Simulation summary

Crystal, Space group, System, Method, Remark, Result
bixbyite indium oxide, Ia-3, "Mg_In-Si_In associate, defect charge 0, C1 point symmetry", RPBE at r2SCAN's lattice, the structure may be metastable in r2SCAN; further local modes may be missing, ⟨d(Si–O)⟩ over 4 O neighbors of the defect Si 1.714 angstrom; ⟨d(Mg–O)⟩ over 3 O neighbors of the defect Mg 2.109 angstrom
hexagonal lanthanum oxide, P-3m1, "Si_La-Sr_La associate, q = 0, point group C1, approximately Cs", RPBE at r2SCAN's lattice, -, ⟨d(Si–O)⟩ over 4 O neighbors of the defect Si 1.669 angstrom
wurtzite ZnO, P63mc, "Ag on Zn's site next to Si on Zn's site, charge +2, C1 symmetry", r2SCAN, -, ⟨d(Si–O)⟩ over 4 O neighbors of the defect Si 1.659 angstrom; net integrated spin magnetization 1 μ_B